1. kotoite-type nickel orthoborate: r2SCAN meta-GGA current spin polarization along the optimal direction 0.0 %, largest altermagnetic splitting between spin-up and spin-down bands 0.00 eV, avg. altermagnetic splitting ΔE_avg 0.000 eV, E(lowest non-altermagnetic order) − E(lowest altermagnetic order) -4.5 meV per magnetic atom
2. Co3Ni (space group Fm-3m): r2SCAN meta-GGA formation energy from the elements 0.0 eV/atom